Calculated properties

r2SCAN gives tetragonal MoNV in P4/nmm, tetragonal (on the lattice of NbMoN) a lowest q = 0 optical phonon frequency ν_opt (minus sign if imaginary) of -118.3 cm⁻¹.
r2SCAN gives Pb4Sb2O in I4/mmm a lowest q = 0 optical phonon frequency ν_opt (minus sign if imaginary) of -132.2 cm⁻¹.